{"formula": "decomposition of surface-bound HCOOH to surface-bound HCOO and H on Ru(10-15) with 5.9 coadsorbed C2H5 per nm²", "case": "1.35 nm² cell", "xc": "r²SCAN+rVV10//rev-vdW-DF2", "remark": "the same calculation in rev-vdW-DF2 missed its lab check on clean surfaces' barriers; the layer has a lower arrangement that the search missed; the layer rearranges into a higher form than its reference, and a lower one may exist; the search may have missed a lower arrangement of the layer", "transition-state energy relative to that on the clean surface, both referenced to the gas phase [eV]": 0.56}